DFT-PBEsol predicts that the Cd$_2$AsI (11$\bar{2}$0) surface [R3m] (6.7 Å film) has a calculated lowest direct band-gap energy E$_{dir}$ of 1.430 eV.